compound  symmetry  system  method  remark  principal ⁹¹Zr hyperfine value (smallest in size) [MHz]  principal ⁹¹Zr hyperfine value (middle in size) [MHz]  principal ⁹¹Zr hyperfine value (largest in size) [MHz]
HZO  Pc, no. 7  S_{O} center, polar orthorhombic phase, Hf and Zr in alternate (001) planes, charge +1, spin 1/2, on the O site with 2 Hf and 1 Zr at a mean 2.11 Å, about C1 symmetry, nucleus: Zr with 6 O at 2.03 to 2.35 Å and 1 S at 2.50 Å, 2.5 Å from the atom with the most spin  HSE06  this charge is never the stable one; the isotropic part is numerically unsure by about 3 MHz; the isotropic part lacks core polarization  7.32  7.34  7.94